First-principles data

With r2SCAN+rVV10 shifted to the HSE06 gap, we obtain for palladium tetrachloride (PdCl4) (C2/c, no. 15) a theoretical onset above band gap of 0.09 eV, an onset of direct absorption at 10 per μm of 2.13 eV, a direct absorption at 589 nm of 6.7 per μm and an efficiency of an ideal solar cell 0.5 μm thick by direct absorption of 23.1 %.

Calculations on KGe (I41/acd) with r2SCAN shifted to the HSE06 gap yield a theoretical onset above band gap of 0.29 eV, an onset of direct absorption at 10 per μm of 2.05 eV, a direct absorption at 589 nm of 14 per μm and an efficiency of an ideal solar cell 0.5 μm thick by direct absorption of 22.0 %.

With r2SCAN shifted to the HSE06 gap with spin–orbit coupling, we obtain for Bi2Au3K2Cs (R-3m, no. 166) a theoretical onset above band gap of 0.13 eV, an onset of direct absorption at 10 per μm of 1.62 eV, a direct absorption at 589 nm of 37 per μm and an efficiency of an ideal solar cell 0.5 μm thick by direct absorption of 26.7 %.

Calculations on AcWO4 (C2/c) with r2SCAN+U shifted to the HSE06 gap yield a theoretical onset above band gap of 0.20 eV, an onset of direct absorption at 10 per μm of 4.29 eV, a direct absorption at 589 nm of 0.73 per μm and an efficiency of an ideal solar cell 0.5 μm thick by direct absorption of 18.4 %.

With r2SCAN shifted to the HSE06 gap, we obtain for Cd2PuLaAs2O2 (P4mm, no. 99) a theoretical onset above band gap of 0.33 eV, an onset of direct absorption at 10 per μm of 2.63 eV, a direct absorption at 589 nm of 0.67 per μm and an efficiency of an ideal solar cell 0.5 μm thick by direct absorption of 21.8 %.

Calculations on Sm2SiO4Te (P2_1/c, no. 14) with r2SCAN shifted to the HSE06 gap (remark: 4f levels left out) yield a theoretical onset above band gap of 0.72 eV, an onset of direct absorption at 10 per μm of 3.47 eV, a direct absorption at 589 nm of 0.00 per μm and an efficiency of an ideal solar cell 0.5 μm thick by direct absorption of 2.4 %.

Calculations on NaTl2In3Br6 (C2/m) with r2SCAN+rVV10 shifted to the HSE06 gap yield a theoretical onset above band gap of 0.04 eV, an onset of direct absorption at 10 per μm of 3.15 eV, a direct absorption at 589 nm of 0.00 per μm and an efficiency of an ideal solar cell 0.5 μm thick by direct absorption of 12.5 %.

With r2SCAN+rVV10 shifted to the HSE06 gap, we obtain for YAuSnSeS2 (Cmcm) a theoretical onset above band gap of 0.87 eV, an onset of direct absorption at 10 per μm of 2.10 eV, a direct absorption at 589 nm of 11 per μm and an efficiency of an ideal solar cell 0.5 μm thick by direct absorption of 13.1 %.